First-principles data

The neutral V_{Zn} defect in Mg10Zn3Ga3 (space group P-62m, no. 189) (32-site supercell) was studied in r2SCAN, where its average outward displacement of the defect's nearest neighbors equals 0.012 angstrom and its displacement d_max of the most displaced host atom equals 0.111 angstrom.
Within r2SCAN, the Bi_{Te} defect (next to 2 Ge, 3 In and 1 Sn) in In2SnGeTe4 (space group P2/m, no. 10) (x_Bi = 12.5%) is found to have a density of states N(E) averaged over approximately E_F ± 0.4 eV of 0.394 states/eV per atom.
A (001)-oriented surface of Sc5CN4 (space group I4/m, no. 87) (9.0 Å slab) was studied in HSE06 (remark: doubtful: it includes the strain energy of another functional's geometry), where its surface energy equals 1.4 J m-2.
Within PBEsol, a (11-20)-oriented surface of MoMnGaC (space group P-3m1, no. 164) (4.4 Å slab) is found to have a work function Φ of 4.2 eV.
Within PBEsol, the neutral V_{Ga} defect (site 1 of 5) in La2AuGa7 (space group P-4m2, no. 115) (30-atom host supercell, chemical potentials taken from the elemental phases) is found to have a defect formation enthalpy ΔH_f of 0.7 eV.
A (10-10)-oriented surface of Sc3NiGa3Ge2 (space group P-62m, no. 189) (5.7 Å slab) was studied in PBEsol+DMFT, where its maximum long-time d-shell magnetic moment in the paramagnetic phase equals 0.000 μ_B, its largest unscreened (instantaneous) d-shell local moment equals 1.007 μ_B and its m*/m_band equals 1.030.
rhombohedral potassium niobium oxide (space group R3m, no. 160) was studied in HSE06, where its average electron effective mass equals 0.82 m_e.
Within r2SCAN, Ga3PSb2 (space group P3m1, no. 156) is found to have a density of states N(E) averaged over approximately E_F ± 0.2 eV of 0.034 states/eV per atom.
Within HSE06, Ga4NP2As (space group P3m1) is found to have a calculated E_gap of 0.0 eV.
Within PBEsol, Ge4Sn4SeS3Te4 (space group Pm, no. 6) is found to have an energy relative to the composition-weighted average of GeSnSTe and GeSnSeTe in their R3m forms of 1.661 meV atom⁻¹.
A sheet of ordered Zr0.75Ti0.25S2 was studied in r2SCAN, where its lattice parameter a equals 7.262 angstrom and its separation of the outermost nuclei along the surface normal equals 2.918 angstrom.
The Pb_{Ti} defect (site 2 of 4) in Ti4Cr3N7 (space group I4mm, no. 107) (x_Pb = 25%) was studied in PBEsol (remark: not the ground state), where its density of states N(E) averaged over approximately E_F ± 0.4 eV equals 0.519 states/eV per atom, its near-E_F spin polarization equals 37.51 %, its net μ_spin per cell equals 6.844 μ_B and its max. atomic spin moment m_s equals 2.074 μ_B.
The (100) surface of beta-WB (space group Cmcm) (6.3 Å film) was studied in r2SCAN, where its surface energy equals 3.8 J m-2.
A (110)-oriented surface of La5AgIn4 (space group P4/mmm, no. 123) (10.4 Å slab) was studied in r2SCAN, where its density of states N(E) averaged over approximately E_F ± 0.2 eV equals 0.860 states/eV per atom.
Within PBEsol, InBi (space group P4/nmm) is found to have a lattice parameter a of 4.896 angstrom, a c lattice constant of 4.871 angstrom, a crystal density of 9.210 g/cm3, a mean nearest-neighbour (NN) spacing of 3.130 angstrom and a closest atom–atom distance of 3.130 angstrom. As measured, it has a = 5.015, c = 4.781 Å.
Within PBEsol, a (001)-oriented surface of MnCo2 (space group Cmcm, no. 63) (9.7 Å slab) (remark: doubtful) is found to have a density of states N(E) averaged over approximately E_F ± 0.2 eV of 1.414 states/eV per atom, a near-E_F spin polarization of -2.53 % and a max. atomic spin moment m_s of 1.753 μ_B.
Within GAM, PbSnSSe (space group Pm, no. 6) is found to have an average electron effective mass of 0.21 m_e.
Mg2AgGaSeS3 (space group Cm, no. 8) was studied in r2SCAN, where its average electron effective mass equals 0.23 m_e.
Within r2SCAN, a (100)-oriented surface of CrIr2Rh (space group I-4m2, no. 119) (3.8 Å slab) (remark: doubtful) is found to have a density of states N(E) averaged over approximately E_F ± 0.2 eV of 1.234 states/eV per atom, a near-E_F spin polarization of 38.57 % and a max. atomic spin moment m_s of 3.623 μ_B.
Within optB88-vdW, a (11-20)-oriented surface of MgZn2O3 (space group P-3m1, no. 164) (6.0 Å slab) is found to have a conduction band minimum below the vacuum level of 4.2 eV.
Within HSE06, a (100)-oriented surface of BaZn3Ga (space group I4mm, no. 107) (4.5 Å slab) is found to have a calculated E_gap of 0.0 eV.
SrCaSnO4 (space group Cmcm, no. 63) was studied in PBEsol0, where its calculated E_gap equals 5.1 eV.
Sc5SiSe3S (space group Cm, no. 8) was studied in PET-MAD-S 1.6 (machine-learned potential), where its v_t (polycrystal) equals 3.545 km/s and its elastic-constant Debye temperature T_D equals 430.7 K.
Within HISS, a (110)-oriented surface of Pb2CdSeTe2 (space group C2/m, no. 12) (8.3 Å slab) is found to have an ionisation energy of 5.3 eV.
Li2IrI2Br4 (space group C2/m, no. 12) was studied in MACE-MPA-0 (machine-learned potential) (remark: doubtful: it includes the strain energy of another functional's geometry), where its E_f equals -0.9 eV per atom.
The neutral V_{Cs} defect (8-fold site) in Cs3OsO4 (space group I4/mmm, no. 139) (32-atom host supercell, chemical potentials taken from the elemental phases) was studied in r2SCAN (remark: doubtful: the cell's symmetry or starting geometry may have kept it from a lower structure), where its defect formation enthalpy ΔH_f equals 2.0 eV.
The Cu_{Ni} defect in NiP2 (nickel diphosphide) (space group Pnnm, no. 58) (1 out of 8) was studied in HSE06, where its substitution energy E_sub equals 2.3 eV.
Within vdW-DF-cx, the neutral V_{H} defect in InHS (space group P-1, no. 2) (24-atom host supercell, chemical potentials taken from the elemental phases) (remark: doubtful: it includes the strain energy of another functional's geometry) is found to have a defect formation enthalpy ΔH_f of 2.3 eV.
The Sn_{Si} defect in Sr2SiO4 (distrontium silicate) (space group Fddd, no. 70) (1 out of 6) was studied in PBEsol, where its substitution energy E_sub equals 5.1 eV.
Within r2SCAN, a (100)-oriented surface of TiTa2W8 (space group C2/m, no. 12) (15.6 Å slab) is found to have a work function Φ of 4.0 eV.
Within PET-OMAD-S (machine-learned potential), the neutral H_{i} defect in Y2Rh5P2 (space group P4/mmm, no. 123) (36-atom host supercell, chemical potentials taken from the elemental phases) is found to have a defect formation enthalpy ΔH_f of -0.1 eV.
BaSrGa4Te8 (space group C222, no. 21) was studied in MACE-MPA-0 (machine-learned potential), where its bulk modulus equals 22 GPa.